DFT results

formula, symmetry, experiment, method, remark, enthalpy of formation [eV/atom]
RhAsSe, Pca21, -, PET-MAD-S 1.6 (machine-learned potential), -, -0.67
Li2BaSrP2, P-3m1, -, N12, -, -0.78
Sr2IrBiO6, P-1, -, hybrid DFT (HSE06), not the ground state; doubtful, -1.69
AgCuTl2Te4, I-4, -, DFT (PBEsol), -, -0.07
Na4CdN2, R-3m, -, hybrid DFT (HSE06), doubtful: it includes the strain energy of another functional's geometry, 0.23
Sc3In3GaN7, R3m, -, DFT (r2SCAN), -, -0.90
PdNiGeSi, Pmc21, -, hybrid DFT (HSE06), -, -0.49
Mo6SnPt, Pm-3, -, PET-OMAD-S (machine-learned potential), -, -0.07
YSc3InN5, Imm2, -, DFT (PBEsol), -, -1.53
NaCaLaCl6, P3, -, DFT (PBEsol), -, -2.35
MgCd3S2Te2, P3m1, -, SCAN, doubtful: it includes the strain energy of another functional's geometry, -0.73
BaGa2As2O7, R32, -, DFT-LDA, doubtful: it includes the strain energy of another functional's geometry, -2.13
NbZn2, I4/mmm, -, r2SCAN+rVV10, -, -0.14
TiNbMn2, P4/mmm, -, PET-OMat-S (machine-learned potential), -, -0.23
Ba2SrWO6, I4/m, -, DFT (r2SCAN), -, -3.02
BaAsPN4, Cc, -, PET-MAD-S 1.6 (machine-learned potential), -, -0.57
Zn3AlO4, I-42m, -, DFT (r2SCAN), -, -1.89
silver perrhenate, I-4, AgReO4 (I41/a): formation enthalpy = -176 kcal/mol (298 K), DFT (r2SCAN), -, -1.26
Ca6Cu2AuBi3, Immm, -, BEEF-vdW, -, -0.61
GaAl2B2N5, Cm, -, MS1, doubtful: it includes the strain energy of another functional's geometry, -0.93
SrKTlO2, C2/m, -, optB88-vdW, doubtful: it includes the strain energy of another functional's geometry, -1.96
K2AgIrH6, P-3m1, -, LDA+SOC, -, -0.39
LiNa2BN2, I4/mmm, -, DFT (r2SCAN), -, -0.57
CdAl4P4Se, R3m, -, DFT-LDA, doubtful: it includes the strain energy of another functional's geometry, -0.56
hafnium nitride, P63/mmc, "HfN (cubic, Fm-3m): formation enthalpy = -88.24 kcal/mol", hybrid DFT (HSE06), doubtful: it includes the strain energy of another functional's geometry, -1.87
CaSnTe2, R-3m, -, DFT (r2SCAN), -, -1.04
V2Ag, Fmmm, -, hybrid DFT (HSE06), -, 0.19
Sc4O2SbTe, P-6m2, -, SevenNet-0 (machine-learned potential), -, -1.82
SrPtH4, Immm, -, hybrid DFT (HSE06), doubtful: it includes the strain energy of another functional's geometry, -0.61
WAlS4, Cmmm, -, optB88-vdW, -, -0.77
Ta6Cr2FeCo3, Immm, -, DFT (r2SCAN), -, -0.09
vanadium tetraphosphide, C2/c, -, DFT (PBEsol), -, -0.44